Within vdW-DF-cx, In1 La2 Pt2 in P4/mbm is found to have a density of electronic states g(E) within roughly 0.4 eV on either side of the Fermi level of 0.635 states/eV per atom.